crystal  space group  theory  remark  formation energy [eV/atom]  experimental value
AgYGe  P6$_{3}$mc  MACE-MPA-0 (machine-learned potential)  -  -0.64  -
AgYSe$_{2}$  P$\bar{4}$2$_{1}$m  r2SCAN+D3(BJ)  -  -1.45  -
NbPb$_{2}$O$_{4}$  I4/mmm  optB86b-vdW  -  -1.84  -
Ru$_{2}$ScGeP  I4mm  DFT (PBEsol)  -  -0.82  -
BiZnP  I2$_{1}$2$_{1}$2$_{1}$  MACE-MPA-0 (machine-learned potential)  -  0.05  -
ZnSiO$_{3}$  Ibam  r2SCAN+D3(BJ)-ATM  doubtful: it includes the strain energy of another functional's geometry  -2.45  ZnSiO3 (orthorhombic, Pbca): formation enthalpy = -1232 kJ/mol
Al$_{2}$Ag$_{2}$Sr  I4/mmm  HSE06 hybrid DFT  doubtful: it includes the strain energy of another functional's geometry  -0.22  -
TiTa  Imma  PET-OMat-S (machine-learned potential)  -  0.09  -